Computed values

[WC] tetragonal Pd4LaGe2 (P42/mnm): average DOS within approximately ±0.4 eV of the Fermi level = 0.552 states/eV per atom
[DFT (r2SCAN)] trigonal PtCo3Fe2 (P-3m1), neutral antisite Fe on the Co sublattice (Fe(Co)) (11-fold site), 36-atom cell: average DOS within approximately ±0.4 eV of the Fermi level = 0.666 states/eV per atom, spin polarization P close to the Fermi level = -60.53 %, total spin moment ms of the cell = 72.75 Bohr magnetons, largest local spin magnetic moment μ_spin = 3.083 Bohr magnetons
[DFT (LDA)] La3NiAl5 (P-62m), Sn substituting for Al (6-fold site), 20% Sn: average DOS within approximately ±0.4 eV of the Fermi level = 0.651 states/eV per atom
[DFT (PBEsol)] tetragonal ordered Hf0.5Ti0.5NiGe2 (P4mm), neutral antisite Hf on the Ni sublattice (Hf(Ni)), 32-atom cell: average DOS within approximately ±0.4 eV of the Fermi level = 0.551 states/eV per atom
[hybrid DFT (HSE06)] monoclinic Ni6CoRuSi8 (Pm), Ge atom occupying a Si lattice site (Ge(Si)) (site 7 of 8), 1 in 16: average DOS within approximately ±0.4 eV of the Fermi level = 0.178 states/eV per atom
[DFT (r2SCAN)] tetragonal AgPt9Mg2 (P4/mmm), Sn atom occupying a Mg lattice site (Sn(Mg)), 1 in 8: average DOS within approximately ±0.4 eV of the Fermi level = 0.732 states/eV per atom
[DFT (PBEsol)] monoclinic Mo3VGe5Si3 (Pm), neutral Si vacancy (Vac(Si)) (next to 3 Ge, 4 Mo, 2 Si and 1 V), 24-atom cell: average DOS within approximately ±0.4 eV of the Fermi level = 0.490 states/eV per atom
[DFT (PBEsol)] tetragonal Al3CuCo2 (P4/mmm), Ni atom occupying a Cu lattice site (Ni(Cu)), 1 in 4: average DOS within approximately ±0.4 eV of the Fermi level = 0.437 states/eV per atom
[r²SCAN+rVV10] hexagonal Co6FeP4 (P-6m2), Ni atom occupying a Co lattice site (Ni(Co)) (4-fold site), 1 in 18 (remark: not the ground state; doubtful: the cells may be in different spin or electronic states, so their differences needn't come from the stated change): average DOS within approximately ±0.4 eV of the Fermi level = 0.579 states/eV per atom, spin polarization P close to the Fermi level = -35.50 %, total spin moment ms of the cell = 10.7 Bohr magnetons, largest local spin magnetic moment μ_spin = 3.077 Bohr magnetons
[hybrid DFT (HSE06)] rhombohedral CuRuW2Nb4 (R-3m): average DOS within approximately ±0.4 eV of the Fermi level = 0.419 states/eV per atom
[DFT (PBEsol)] orthorhombic SnSi3CGe3 (Pmm2), Al atom occupying a Si lattice site (Al(Si)) (next to 2 C), 8.33% Al: average DOS within approximately ±0.4 eV of the Fermi level = 0.176 states/eV per atom
[r²SCAN+SOC] trigonal MoTi5C4Si2 (P3m1), Ge atom occupying a Si lattice site (Ge(Si)) (next to 3 Mo and 3 Ti), 1 in 8: average DOS within approximately ±0.4 eV of the Fermi level = 0.305 states/eV per atom
[DFT (LDA)] orthorhombic Sn3AuBa2 (Fmmm): average DOS within approximately ±0.4 eV of the Fermi level = 0.419 states/eV per atom
[hybrid DFT (HSE06)] tetragonal Pd9Ta2Te (P4/mmm), vanadium atom occupying a Ta lattice site, 1 in 4: average DOS within approximately ±0.4 eV of the Fermi level = 0.245 states/eV per atom, spin polarization P close to the Fermi level = 4.78 %, total spin moment ms of the cell = 2.198 Bohr magnetons, largest local spin magnetic moment μ_spin = 2.019 Bohr magnetons
[hybrid DFT (HSE06)] tetragonal Rh11MoTi4 (P4/mmm), middle pair: average DOS within approximately ±0.4 eV of the Fermi level = 0.639 states/eV per atom
[optB86b-vdW] B2 nickel monoaluminide, Mg atom occupying a Ni lattice site (Mg(Ni)), 1 in 16: average DOS within approximately ±0.4 eV of the Fermi level = 0.407 states/eV per atom
[DFT (PBEsol)] rhombohedral Co8NbZr3 (R3m), Ta atom occupying a Zr lattice site (Ta(Zr)) (next to 12 Co, 1 Nb and 3 Zr), 16.7% Ta: average DOS within approximately ±0.4 eV of the Fermi level = 1.318 states/eV per atom
[HSE03] UB2C (R-3m): average DOS within approximately ±0.4 eV of the Fermi level = 0.277 states/eV per atom, spin polarization P close to the Fermi level = 24.97 %, largest local spin magnetic moment μ_spin = 1.718 Bohr magnetons
[rMS-RPBEl] tetragonal Bi2Lu2Cs2S (I4/mmm): average DOS within approximately ±0.4 eV of the Fermi level = 0.267 states/eV per atom
[mBEEF] trigonal TaHfSSe3 (P3m1), neutral S vacancy (V(S)), 24-atom cell: average DOS within approximately ±0.4 eV of the Fermi level = 0.286 states/eV per atom
[DFT (PBEsol)] rhombohedral BiCa3O6 (R-3), neutral Bi vacancy (V(Bi)) (site 2 of 2), 40-atom cell: average DOS within approximately ±0.4 eV of the Fermi level = 0.206 states/eV per atom
[DFT (PBEsol)] hexagonal Ir3PuB2 (P6/mmm), Pd atom occupying an Ir lattice site (Pd(Ir)), 1 in 18 (remark: doubtful): average DOS within approximately ±0.4 eV of the Fermi level = 1.126 states/eV per atom, spin polarization P close to the Fermi level = 73.24 %, total spin moment ms of the cell = 30.12 Bohr magnetons, largest local spin magnetic moment μ_spin = 4.798 Bohr magnetons
[HSE12s] hexagonal PdSrAs (P63/mmc), Cd atom occupying a Pd lattice site (Cd(Pd)), 1 in 8: average DOS within approximately ±0.4 eV of the Fermi level = 0.248 states/eV per atom
[r²SCAN+SOC] tetragonal YB4 (yttrium tetraboride) (P4/mbm), Lu atom occupying an Y lattice site (Lu(Y)), 1 in 8: average DOS within approximately ±0.4 eV of the Fermi level = 0.110 states/eV per atom
[WC] monoclinic BaBiO3 (C2/m), Mn substituting for Bi (site 1 of 2), 1 in 6: average DOS within approximately ±0.4 eV of the Fermi level = 0.173 states/eV per atom, spin polarization P close to the Fermi level = 17.89 %, total spin moment ms of the cell = 3.276 Bohr magnetons, largest local spin magnetic moment μ_spin = 2.845 Bohr magnetons
[DFT (r2SCAN)] Zr2Si (I4/mcm): average DOS within approximately ±0.4 eV of the Fermi level = 0.524 states/eV per atom
[hybrid DFT (HSE06)] monoclinic ZnAgNiLa2 (P21/m), Li atom occupying an Ag lattice site (Li(Ag)), 25% Li: average DOS within approximately ±0.4 eV of the Fermi level = 0.614 states/eV per atom
[DFT (r2SCAN)] hexagonal GaZnZr4C2 (P-6m2), Nb atom occupying a Zr lattice site (Nb(Zr)) (site 1 of 2), 1 in 16: average DOS within approximately ±0.4 eV of the Fermi level = 0.503 states/eV per atom
[TASK] rhombohedral NiCo2FeSe6 (R3): average DOS within approximately ±0.4 eV of the Fermi level = 0.546 states/eV per atom
[DFT (r2SCAN)] hexagonal tantalum disilicide, Au atom occupying a Ta lattice site (Au(Ta)), 5.56% Au: average DOS within approximately ±0.4 eV of the Fermi level = 0.287 states/eV per atom
[DFT (r2SCAN)] monoclinic NbHf4C2N3 (Cm), Si atom occupying a C lattice site (Si(C)) (site 1 of 2), 1 in 6: average DOS within approximately ±0.4 eV of the Fermi level = 0.275 states/eV per atom
[hybrid DFT (HSE06)] Sn3Ge3Si8 (P1): average DOS within approximately ±0.4 eV of the Fermi level = 0.019 states/eV per atom